Q: What does r²SCAN on HSE06 geometries give for a defect pair of F substituting for O and Ga substituting for Sn in tetragonal rutile tin(IV) oxide (charge +1, spin 1/2, about Cs symmetry, nucleus: Sn with 6 O at 2.05 to 2.10 Å, 4.71 Å from the atom with the most spin, mean of 2 alike) (remark: the isotropic part lacks core polarization)?
A: The a_iso(¹¹⁹Sn) is 36.4 MHz and the anisotropic part (A∥ − a)/2 of the ¹¹⁹Sn hyperfine interaction is -0.93 MHz.